DFT results

r2SCAN+rVV10 gives structurally rearranged OH-functionalized amorphous SiO$_2$ that has adsorbed 2.8 HF molecules per square nanometer (1.45 nm² cell) (remark: a rebuilt layer, which a real surface needn't reach; one patch of a glass that a learned potential made) an energy of the highest occupied electronic state in the slab's upper half, with the vacuum level at zero of -8.51 eV and an E$_{LUMO}$ − E$_{vac}$ for the upper half of the slab of -2.28 eV.
a mean-field microkinetic model on r2SCAN+rVV10//rev-vdW-DF2 (worse than guessing on published processes) gives Ru deposition on an Ru(0001) substrate by thermal ALD with sequential exposures to Ru(C(CH2)3)(CO)$_3$ and H$_2$ (doses: 10 Pa for 2 s then 100 Pa for 10 s, with 5 s purges, tmm: trimethylenemethane) (remark: this model missed its lab check; the model has no sink for the precursor's carbon, so any that stays limits growth; no growth of Ru; that may be false, as this functional puts deposition too far uphill; a gap in growth may be false, as a full layer can jam in the model) a net growth per cycle (GPC) of Ru at 200 °C of 0.0073 atoms/nm².
harmonic transition-state theory on rev-vdW-DF2 predicts that scission of AlH$_2$I* into AlH$_2$* and I* on γ-TiAl(110) terminated by Al (remark: this method missed its lab check on barriers; a bond is so stretched that an adsorbate may be little more than its pieces) has a decadic logarithm of the forward rate coefficient in s⁻¹ at 200 °C of 8.6, a decadic logarithm of the forward rate coefficient in s⁻¹ at 300 °C of 9.4 and a decadic logarithm of the forward rate coefficient in s⁻¹ at 400 °C of 9.9.
r2SCAN+rVV10 gives a polar o-phase (Pca21) ZrO$_2$ (100) film with 4 layers of metal ions and vacuum on both sides (polar axis c, bare) (remark: not checked against measurements; it may have no barrier to the lower form; only metastable) a mean nearest-neighbor cation–anion distance in cation layer 1 from the face with higher E$_{vac}$ of 2.057 Å, a mean nearest-neighbor cation–anion distance in cation layer 2 from the face with higher E$_{vac}$ of 2.139 Å, a mean nearest-neighbor cation–anion distance in cation layer 3 from the face with higher E$_{vac}$ of 2.127 Å and a mean nearest-neighbor cation–anion distance in cation layer 4 from the face with higher E$_{vac}$ of 2.060 Å.
HISS predicts that interstitial H in amorphous InGaZnO4 of low density (5.24 g/cm³) (mean over sites) (remark: a learned potential made the glass; not checked against measurements; in r2SCAN it would probably ionise first at some sites) has a lowest single-jump barrier, M–H → M′–H, charge -1 of 0.78 eV.
r2SCAN predicts that a Ga atom (with a share of the trapped electrons; neighbours O at 1.83, 1.88 and 1.95 Å; nearest metal Ga at 2.87 Å; 1.61 Å from the defect) at an O vacancy (charge 0; the missing O was bonded to 2 Ga and 1 Zn; nearest metals Ga at 1.6 Å, Ga at 1.7 Å, Zn at 1.8 Å, Ga at 3.7 Å and Zn at 3.9 Å) in a-In–Ga–Zn–O with cation ratio In:Ga:Zn = 1:3:2 (remark: not checked against measurements; a learned potential made the glass; with the core hole its sign may differ) has an initial-state gallium 1s core-electron binding energy minus its mean value in the film without defects of 0.13 eV and a Ga 1s BE shift (initial state only, same atom, defective minus pristine) of 0.43 eV.
transition-state theory on rev-vdW-DF2//r2SCAN+rVV10 gives the reaction [CHO2]* + MoO2Cl2 → Cl* + [CHO2]MoO2Cl at a full inhibitor layer of HCOOH (bound by HCOOH + NH2* → CHO2* + NH3; 4.3 per nm²) on a-Si$_3$N$_4$ surface bearing 4.3 NH$_2$ groups and 4.3 NH groups per nm² (1.16 nm² cell, gas at 10 Pa) (remark: not checked against measurements; from a constrained structure, not a true saddle; its edge-sharing tetrahedra may be unusually reactive; one patch of a glass that a learned potential made; the slab has a lower form; with estimated vibrations) a base-10 logarithm of the per-site net rate in s⁻¹ at 250 °C, assuming no competing reactions of 0.6, a base-10 logarithm of the per-site net rate in s⁻¹ at 400 °C, assuming no competing reactions of 0.7 and a base-10 logarithm of the per-site net rate in s⁻¹ at 550 °C, assuming no competing reactions of 0.6.
CCSD(T)//PBE0-D3(BJ) predicts that the gas-phase reaction BEt3 + H2O → BEt2(OH) + C2H6 (remark: not checked against measurements; the barrier from the reactants' complex may be much higher) has a one-step enthalpic barrier at 298 K, measured from the isolated reactants of 88.5 kJ/mol.
HSE06 gives oxygen vacancy near the a-Al$_2$O$_3$/a-SiO$_2$ interface (2.1 Å into the amorphous Al2O3 from interface 2, at a site bonded to 3 Al, Fermi level at the VBM of amorphous Al2O3, against O2 molecules) (remark: one site in one model; includes a wider rearrangement of the stack; not checked against measurements) a ΔE$_f$, charge state +1 of 3.04 eV.
transition-state theory on r2SCAN-D4//PBE0-D3(BJ) predicts that the gas-phase reaction V(NEt2)4 → VH(NEt2)3 + EtN=CHMe (remark: not checked against measurements) has a lg(k∞/s⁻¹) at T = 200 °C of -9.2, a lg(k∞/s⁻¹) at T = 300 °C of -5.3 and a lg(k∞/s⁻¹) at T = 400 °C of -2.6.
PBEsol gives rutile TiO2 ((110) film strained 25% of the way to the lattice of WO2, space group Imma, the ideal rutile cell's axes a ≤ b) (remark: the same calculation in r2SCAN+rVV10 missed its lab check; r2SCAN+rVV10 missed a lab check of how strain shifts anatase's soft mode; undoped rutile TiO2 comes out much too soft) a soft-mode frequency along the a axis of 105 1/cm, a soft phonon frequency for polarization along b of 105 1/cm, a soft-mode frequency ω$_s$ in the c direction of 92 1/cm, a soft-mode dielectric strength normalised to the sum over all polar phonons (E ∥ a) of 0.17, a relative contribution of the soft mode to the lattice dielectric constant along b of 0.17 and a Δε$_{soft}$/ε$_{ion}$ along c of 0.28.
detailed balance with unit sticking on r2SCAN+rVV10//rev-vdW-DF2 predicts that CH$_3$OH(ads) on IrSi(011) (b < a < c setting) with outermost Si layer (remark: the same calculation in rev-vdW-DF2 missed its lab check on binding energies) has a log₁₀ of the desorption rate coefficient in s⁻¹ at 200 °C of 4.4, a log₁₀ of the desorption rate coefficient in s⁻¹ at 300 °C of 6.4 and a log₁₀ of the desorption rate coefficient in s⁻¹ at 400 °C of 7.8.
RPBE//rev-vdW-DF2 gives RuSi(110) (CsCl type, Ru/Si-terminated): cyclo[C(CH$_2$CH$_3$)(SiCl$_2$)CHCHCHCH]* → cyclo[C(CH$_2$CH$_3$)(SiCl)CHCHCHCH]* + Cl* (remark: not checked against measurements) a reaction energy E$_{rxn}$, non-interacting separate adsorbates of 0.26 eV.
ωB97X-D3(BJ) gives the HfF$_4$ + SiH$_2$Cl$_2$ → HfHF$_3$ + SiHCl$_2$F TS (ligand exchange, gas phase) (singlet path, step 1 of 2) a d(Hf–F) for the bond broken by the reaction of 2.21 Å, a Mayer bond order of the reaction's scissile Hf–F bond of 0.34, a d(Si–H) for the bond broken by the reaction of 1.61 Å, a Mayer bond order of the reaction's scissile Si–H bond of 0.62, a d(Hf–H) for the bond formed by the reaction of 2.08 Å and a Hf-H MBO (bond formed on reaction) of 0.31.
LC-ωPBE-D3(BJ)/SMD//B3LYP-D4 with no outer waters and a literature proton hydration energy gives [TeO(HO$_2$)(OH)$_4$]⁻ = [TeO$_2$(HO$_2$)(OH)$_3$]²⁻ + H⁺ (aqueous) (ligand, in any protonation state: peroxide) (remark: the same calculation in ωB97M-V/SMD missed its lab check; the method's mean absolute error on like measurements is 4.1 log units) a pK_a at 25 °C of 13.7.
ωB97M-V//r2SCAN+rVV10 predicts that AlMe2Cl adsorbed on fluorinated bixbyite Y2O3(111), with 3.1 bridging F per nm² (coverage 0.52 per nm², intact) (remark: not checked against measurements) has an energy of adsorption from one-half of an isolated [(CH3)2AlCl]2 molecule of -2.38 eV.
scalar-relativistic r2SCAN predicts that an isolated pair of neutral Ba and Ta atoms (lowest electronic state found, spin-unrestricted) has a ⟨S²⟩ at 2.6 Å of 8.85.
r2SCAN+rVV10 gives SiHMe3 adsorbed on bare TiN(111), ending in Ti (coverage 1.08 per nm², intact) (remark: the slab's magnetism is unchecked; the slab's magnetism is probably much exaggerated; at best metastable, as a reacted form is lower in r2SCAN+rVV10) an adsorbate charge state from Bader charge analysis (net charge, electron gain negative) of -0.43 e, a ΔΦ of -1.01 eV and an unsigned net spin moment of the adsorbate by Hirshfeld population analysis of 0.10 μB.
HSE06 predicts that an O vacancy with added NH near the a-Al$_2$O$_3$/a-InGaZnO$_4$ interface (0.6 Å into the amorphous Al2O3 from interface 1) (remark: one site in one model; the passivant doesn't stay bonded at the defect; this method missed its lab check) has a trap energy E$_T$ − E$_V$ for the +2/+1 transition, with respect to the a-InGaZnO$_4$ valence band of 1.08 eV and a trap energy E$_T$ − E$_V$ for the +1/0 transition, with respect to the a-InGaZnO$_4$ valence band of 1.25 eV.
DD-RSH-CAM gives a rhenium-for-lanthanum substitution in A-type La$_2$O$_3$ (remark: spin-orbit coupling matters here, and is left out; less sure for a partly filled d or f shell; r2SCAN misplaces the host's 4f levels; the host's gap may be too wide) a (0/1-) CTL above the VBM of 3.98 eV, a (0/1-) CTL below the CBM of 2.30 eV, a (1-/4-) CTL above the VBM of 5.41 eV and a (1-/4-) CTL below the CBM of 0.87 eV.
transition-state theory on HSE06-D3(BJ)//r2SCAN+rVV10 predicts that the reaction GaCl3(g) + H* → GaCl2* + HCl(g) (exchange with a surface group; the two bonds swap partners) at a surface Ge atom next to Ge on hydrogen-covered silicon (001) 2×1 surface (2.36 nm² cell) (remark: not checked against measurements) has a log₁₀ of the first-order rate constant for reaction from the adsorbed state, in s⁻¹, at 800 °C of 8.3 and a log₁₀ of the first-order rate constant for reaction from the adsorbed state, in s⁻¹, at 1000 °C of 9.0.
optB88-vdW//rev-vdW-DF2 gives the reaction Al(EtCp)Cl* → Al(EtCp)* + Cl* on Al-terminated RuAl(100) (remark: this method puts whole depositions too far uphill) a reaction energy E$_{rxn}$, non-interacting separate adsorbates of 0.38 eV.
r2SCAN predicts that a Zn atom (bonded to 4 O; 3.18 Å from the defect) at an O vacancy (charge +2; the missing O was bonded to 2 In and 2 Zn; nearest metals In at 2.0 Å, Zn at 2.4 Å, In at 2.5 Å, Zn at 3.2 Å and Zn at 3.3 Å) in a-In–Ga–Zn–O with cation ratio In:Ga:Zn = 1:1:2 (remark: not checked against measurements; a learned potential made the glass; includes a lasting rearrangement of the glass; without the cell's charged background, about 0.2 eV higher per unit of positive charge; with the core hole its sign may differ) has an initial-state zinc 1s core-electron binding energy minus its mean value in the film without defects of -0.24 eV and a Zn 1s BE shift (initial state only, same atom, defective minus pristine) of -0.16 eV.
rev-vdW-DF2 gives Rh(PF$_3$)$_2$(ads) → Rh(PF$_3$)(ads) + PF$_3$(ads) on Rh(111) (remark: this method missed its lab check; an earlier saddle may be higher) a forward activation barrier from the adsorbed reactant of 0.05 eV.